DFT results

A Zn atom (bonded to 5 O; 2.93 Å from the defect) at an O vacancy (charge 0; the missing O was bonded to 1 In and 2 Ga; nearest metals Ga at 1.6 Å, Ga at 1.8 Å, In at 2.3 Å, Zn at 2.9 Å and Zn at 3.0 Å) in amorphous form of InGaZnO4 was studied in r2SCAN meta-GGA (remark: not checked against measurements; a learned potential made the glass; with the core hole its sign may differ), where its initial-state contribution to the Zn 1s binding energy shift from the average over Zn atoms in the defect-free film equals -0.12 eV and its initial-state Zn 1s core-level binding energy shift relative to the same atom in the defect-free structure equals 0.04 eV.